First-principles data

Fr6Se2IBr in P-6m2, +2% biaxial strain in the (0001) plane
functional: PET-MAD-S 1.6 (machine-learned potential)
mean atomic volume: 61.9 Å3/atom

AuHf₄N₂S in P-6m2, No. 187
functional: r2SCAN
mean atomic volume: 15.1 Å3/atom

Al₂PtHf₆ in P-62m, No. 189, -2% biaxial strain in the (11-20) plane
functional: SevenNet-0 (machine-learned potential)
mean atomic volume: 20.2 Å3/atom

stannite SnCdCu₂Te₄, +0.8% uniaxial strain along [001]
functional: revPBE0
mean atomic volume: 31.2 Å3/atom

Li₂RbSbBr₆ in R-3, No. 148
functional: SCAN+rVV10
mean atomic volume: 33.2 Å3/atom

PtHf₂S₂Se₄ in P3m1, No. 156
functional: rVV10
mean atomic volume: 23.6 Å3/atom

YNiAg in Cmcm
functional: PBEsol
mean atomic volume: 18.2 Å3/atom

BiY₂O₂ in I4/mmm, No. 139
functional: MACE-MPA-0 (machine-learned potential)
mean atomic volume: 20.5 Å3/atom

Rh₂La₂Sb in Immm, No. 71
functional: OFR2
mean atomic volume: 22.7 Å3/atom

Zn₂K₃RbSe₄ in Cm, No. 8
functional: r2SCAN0+SOC
mean atomic volume: 30.0 Å3/atom

ZnCd2S2Se in Imm2
functional: PBEsol
mean atomic volume: 23.8 Å3/atom

Sc₃AsS₂Se₄ in Cm, No. 8
functional: r2SCAN+D3(BJ)
mean atomic volume: 22.7 Å3/atom

Hf2Ti2O in P4/mmm, +1% uniaxial strain along [110]
functional: PET-OMAD-S (machine-learned potential)
mean atomic volume: 15.7 Å3/atom

Nb₂Li₂Se₃S in P3m1, No. 156
functional: r2SCAN
mean atomic volume: 17.6 Å3/atom

AlBaAs₂O₈ in P-3m1, No. 164
functional: LDA
mean atomic volume: 14.3 Å3/atom

InIrNb in P-62m, No. 189
functional: SG4
mean atomic volume: 16.9 Å3/atom

In3B2AsSb4 in R3m
functional: SG4
mean atomic volume: 26.0 Å3/atom

cubic HfCaF₆
functional: vdW-DF-cx
mean atomic volume: 19.4 Å3/atom

Zn₂LiAu₃ in P4/mmm, No. 123
functional: PBEsol
mean atomic volume: 14.9 Å3/atom

ZnPdRhAg in F-43m, No. 216
functional: PBEsol
mean atomic volume: 14.5 Å3/atom

Mg₆SeS₅ in P-62m, No. 189
functional: LDA
mean atomic volume: 17.7 Å3/atom

AlCu₂Pt in F-43m, No. 216
functional: r2SCAN
mean atomic volume: 13.1 Å3/atom

MoTi in Pm-3m
functional: MS2
mean atomic volume: 15.6 Å3/atom

GaAuV₄ in Cmmm, No. 65
functional: HISS
mean atomic volume: 14.0 Å3/atom